Simulation summary

At the PET-OMat-S (machine-learned potential) level, the Cd₄Te₅Zn (100) surface (Imm2) (4.6 Å thick film) shows a surface energy σ of 0.16 J/m2.